First-principles data

Mn$_{3}$Fe$_{3}$Ni$_{4}$(110) surface (space group P4/mmm) (3.5 Å film) was studied in HISS (remark: doubtful: it includes the strain energy of another functional's geometry), where its surface energy per unit area equals 0.70 J/m^2.